Computed values

| compound | system | functional | remark | harmonic free energy of adsorption at 10 Pa and 200 °C [eV] | harmonic free energy of adsorption at 10 Pa and 300 °C [eV] | harmonic free energy of adsorption at 10 Pa and 400 °C [eV] |
|---|---|---|---|---|---|---|
| SiBr3I on a C54 TiSi2(131) surface terminated by both Si and Ti atoms (indexed with a < b < c) | - | r2SCAN+rVV10//rev-vdW-DF2 | the same calculation in rev-vdW-DF2 missed its lab check on binding energies; an adsorbate has partly split; some starts fell apart, so it may be short-lived | -1.10 | -0.84 | -0.59 |
| Al(hfac)(CH3)2 adsorbed on Al/Cu-terminated θ-CuAl2(101) | hfac: hexafluoroacetylacetonate | optB88-vdW//rev-vdW-DF2 | the same calculation in rev-vdW-DF2 missed its lab check on binding energies; some starts fell apart, so it may be short-lived | -0.40 | -0.07 | 0.25 |
| Al(Me-amd)Cl2 adsorbate on Al-terminated Ni2Al3(10-11) | Me-amd: N,N'-dimethylacetamidinate | r2SCAN+rVV10//rev-vdW-DF2 | the same calculation in rev-vdW-DF2 missed its lab check on binding energies | -1.16 | -0.80 | -0.45 |
| Al(C2H5)2Cp adsorbed on Al-terminated NiAl(100) | - | rev-vdW-DF2 | this method missed its lab check on binding energies; an adsorbate's ring lies on the surface, and has nearly left its metal | -1.39 | -1.06 | -0.73 |